Computed values

[r²SCAN ΔSCF on r²SCAN+rVV10 geometries] OH-terminated amorphous SiO₂ (4.1 OH nm⁻²), Si atom (in Cl2Si; bonded to 2 Cl, and to 2 O of the surface) of the adsorbed product of the step O-H* + O-SiCl3* → (O)2SiCl2* + HCl (earlier: SiCl4 binds at O-H and loses Cl as HCl), surface concentration Γ = 0.69 nm⁻² (remark: its lab check passed, but had no case like this; one small patch, and a learned potential made the glass; the surface is metastable, as it has a lower form; the product may have lower forms): silicon 2p3/2 ionisation energy referred to the adsorbate-free surface's vacuum level after calibration against a single measured line = 109.53 eV, Si 2p3/2 chemical shift referenced to the substrate's own Si 2p3/2 line = 0.67 eV, initial-state contribution to the substrate-referenced silicon 2p3/2 binding-energy shift = 0.78 eV, final-state component of the Si 2p3/2 CLS (referenced to the substrate line) = -0.11 eV
[r²SCAN ΔSCF on r²SCAN+rVV10 geometries] dimerized Si(100) (2×1) with a monolayer of H, one on each dimer atom, surface Si atom (bonded to H and 2 Si, and to C of the adsorbate; 0.1 Å above the adsorbate-free surface's top heavy atom) beside reacted CO2 (inserted into a surface Si-Si bond), surface concentration Γ = 0.85 nm⁻² (remark: other products may be lower): silicon 2p3/2 ionisation energy referred to the adsorbate-free surface's vacuum level after calibration against a single measured line = 104.40 eV, Si 2p3/2 chemical shift referenced to the substrate's own Si 2p3/2 line = 0.55 eV, initial-state contribution to the substrate-referenced silicon 2p3/2 binding-energy shift = 0.06 eV, final-state component of the Si 2p3/2 CLS (referenced to the substrate line) = 0.49 eV